First-principles data

r2SCAN gives Ba$_{4}$BiAsO [I4mm] a volume per atom of 36 A^3/atom.
r2SCAN predicts that Ti$_{2}$SnO$_{6}$ [P$\bar{3}$1m] (gap: HSE06, wavelength: 193, thickness: 500) has a calculated Kane parameter E$_{p}$ for the transition across the lowest direct bandgap of 0.02 eV.
r2SCAN gives Mn2Fe [I4/mmm] a theoretical density of 7.06 g cm⁻³, a signed distance to the hull of all other phases (positive above) of 50 meV/atom, an E$_{coh}$ per atom of 3.66 eV atom⁻¹ and a DOS at the Fermi level of 0.72 per eV per atom.
DD-r2SCANH with spin-orbit coupling gives RbLiHgTe$_{2}$ [I$\bar{4}$m2] a calculated bandgap of 1.5 eV.
r2SCAN predicts that K$_{2}$Ta$_{15}$O$_{32}$ [R$\bar{3}$] has a signed spin polarisation of the current (majority +, minority −) of -100 %, a ħω_p (minimum over directions) of 0.05 eV, a max. eigenvalue of the ω$_{p}$ tensor of 0.47 eV, a ρ$_{0λ}$ of 266.0 10⁻¹⁶ Ω m², a minimum ρλ over the transport axes of 180.3 10⁻¹⁶ Ω m² and an RMS Fermi velocity v$_{F}$,rms of 0.64 10⁵ m/s.
DD-RSH-CAM with spin-orbit coupling gives Ag$_{2}$AlBS$_{4}$ [I$\bar{4}$] a calculated bandgap of 3.7 eV.
r2SCAN predicts that the (10$\bar{1}$1) surface of 27R-carborundum (remark: may be polar) has a surface energy per unit area of 3.3 J/m^2. Measurements on SiC (phase not stated) find a mean surface energy of 2.8 J/m² (ceramic).
Boltzmann equation in the hybrid HSE06 predicts that spinel ZnGa2O4 [Fd-3m] (temperature: 300, grain: 20) has an average κ$_{L}$ at 300 K (HSE06, BTE) of 23.34 W/m·K, a lattice contribution to the thermal conductivity at 300 K, minimized over direction (Boltzmann equation, HSE06 hybrid functional) of 23.34 W/m·K, an anisotropy factor κ$_{lat}$(max)/κ$_{lat}$(min) at T = 300 K from the BTE with the HSE06 hybrid functional of 1.00, a HSE06-BTE average phonon linewidth normalized by frequency at 300 K of 1.59 %, an off-diagonal share of the lattice thermal conductivity at 300 K in an HSE06 BTE calculation of 3.17 % and an average lattice thermal conductivity at 300 K for a grain size of 20 nm (HSE06) of 5.02 W/m·K. In the lab, it shows a thermal conductivity of 22.1 W/(m K) (spinel, single crystal, 298 K).